Computed values

Experimentally, ZnIn2S4 (P63mc) has an optical gap of 2.44 eV (hexagonal, powder, hydrothermal flower-like particles about 1 um across, approximate value, UV-vis diffuse reflectance).
Task: estimate the HSEsol result for hexagonal indium zinc sulfide (P6₃mc).
Answer: theoretical energy band gap 1.09 eV

Task: estimate the HISS result for the (010) surface plane of Ag₂Al (P2₁/m) (slab thickness = 10.4 Å).
Answer: theoretical energy band gap 0.00 eV